Calculated properties

elementary step MoO2Br2* → MoO2Br* + Br* on B-covered Mo(110) with 23.2 preadsorbed B atoms per nm², A = 1.12 nm² by harmonic transition-state theory on RPBE//rev-vdW-DF2 (remark: may be too fast, as any rise to the separated fragments isn't counted; the reactant is unbound in this method, so this means little) -> log₁₀ of the forward rate constant kf (s⁻¹) at 200 °C 7.5, log₁₀ of the forward rate constant kf (s⁻¹) at 300 °C 8.3, log₁₀ of the forward rate constant kf (s⁻¹) at 400 °C 8.9
the reaction CCC(CH3)CO* → CCC(CH2)CO* + H* on Ru(10-15) by harmonic transition-state theory on RPBE//rev-vdW-DF2 -> log₁₀ of the forward rate constant kf (s⁻¹) at 200 °C 2.6, log₁₀ of the forward rate constant kf (s⁻¹) at 300 °C 4.3, log₁₀ of the forward rate constant kf (s⁻¹) at 400 °C 5.6, log10 of the reverse rate coefficient in s⁻¹ per surface site at 300 °C, for unit coverages of the reacting species 5.9
reaction hfac* → CHC(CF3)O* + CF3CO* on Rh(211), hfac: hexafluoroacetylacetonate by harmonic transition-state theory on r2SCAN+rVV10//rev-vdW-DF2 (remark: the same calculation in rev-vdW-DF2 missed its lab check on barriers; the slab's lower magnetic state isn't used) -> log₁₀ of the forward rate constant kf (s⁻¹) at 200 °C 4.2, log₁₀ of the forward rate constant kf (s⁻¹) at 300 °C 5.9, log₁₀ of the forward rate constant kf (s⁻¹) at 400 °C 7.1, log10 of the reverse rate coefficient in s⁻¹ per surface site at 300 °C, for unit coverages of the reacting species 4.7